[r²SCAN with HSE06 band edges] triclinic BaV8O21 (P-1, triclinic), interstitial Ba (remark: further charges may be stable): ε(0/+1) − Ev = 2.37 eV
[r²SCAN with HSE06 band edges] tetragonal lanthanum orthoniobate, Nb antisite on the La site: ε(+1/+2) − Ev = 3.25 eV, Ec − ε(+1/+2) = 2.53 eV, ε(0/+1) − Ev = 4.22 eV, donor ionization energy (0/+1) = 1.55 eV
[hybrid DFT (HSE06)] CuCdGaS3 (Cm), Li on Cd's site: acceptor ionization energy (-1/0) = 0.07 eV, Ec − ε(-1/0) = 1.35 eV
[r²SCAN with HSE06 band edges] rutile tin(IV) oxide (P42/mnm, tetragonal), F replacing O (remark: further charges may be stable): ε(0/+1) − Ev = 2.81 eV
[hybrid DFT (HSE06)] chalcopyrite CuBSe2, interstitial B (remark: further charges may be stable): ε(-1/+1) − Ev = 1.06 eV, Ec − ε(-1/+1) = 1.33 eV
[DD-RSH-CAM] pyrite-type platinum diarsenide, As vacancy: acceptor ionization energy (-1/0) = 0.25 eV, Ec − ε(-1/0) = 0.13 eV
[hybrid DFT (HSE06)] bridgmanite (magnesium metasilicate), interstitial Mg (remark: further charges may be stable): ε(0/+2) − Ev = 4.43 eV, Ec − ε(0/+2) = 3.50 eV
[hybrid DFT (HSE06)] rhombohedral lanthanum aluminium oxide (R-3c, rhombohedral), complex formed by an Al vacancy and an interstitial H atom (remark: the host may rearrange around v_Al–H_i(+1); the host may rearrange around v_Al–H_i(0); a level of v_Al–H_i may be missing): ε(0/+1) − Ev = 0.91 eV, donor ionization energy (0/+1) = 4.55 eV
[DD-RSH-CAM] alpha-SnSe (Pnma), Se on Sn's site (remark: further charges may be stable): ε(-2/0) − Ev = 0.65 eV, Ec − ε(-2/0) = 0.32 eV
[r²SCAN with HSE06 band edges] orthorhombic arsenic anhydride (P212121, orthorhombic), W replacing As, site 4a: 0.12 0.65 0.9 (remark: further charges may be stable): ε(0/+1) − Ev = 2.90 eV, donor ionization energy (0/+1) = 0.86 eV
[r²SCAN with HSE06 band edges] monoclinic zirconium(IV) oxide (P21/c, monoclinic), C replacing Zr (remark: further charges may be stable): ε(0/+1) − Ev = 0.93 eV, donor ionization energy (0/+1) = 4.28 eV, ε(-2/0) − Ev = 4.32 eV, Ec − ε(-2/0) = 0.88 eV, ε(-3/-2) − Ev = 4.67 eV, Ec − ε(-3/-2) = 0.54 eV
[r²SCAN with HSE06 band edges] cubic Ba2TiSnO6 (Fm-3m, cubic), Fe replacing Sn (remark: further charges may be stable): ε(0/+1) − Ev = 1.56 eV, donor ionization energy (0/+1) = 2.92 eV, acceptor ionization energy (-1/0) = 1.58 eV, Ec − ε(-1/0) = 2.90 eV